Compound, Symmetry, System, Functional, Remark, "Calculated direct gap Eg,dir [eV]"
SiC2N4, Pn-3m, +1% biaxial strain in the (001) plane, DSH, "doubtful: the step to a band edge, which was taken from another method's bands, may not hold here", 7.433